Computed values

r²SCAN + SOC gives CaH4P2O8 (P-1) a valence spin splitting of 0.00 meV, a valence spin splitting coefficient α of 0.00 eV Å, a conduction spin splitting of 0.00 meV and a conduction spin splitting coefficient α of 0.00 eV Å.
r²SCAN + SOC predicts that Rb₂ZnTiS₄ (Fddd, #70) has a valence spin splitting of 0.00 meV, a valence spin splitting coefficient α of 0.00 eV Å, a conduction spin splitting of 0.00 meV and a conduction spin splitting coefficient α of 0.00 eV Å.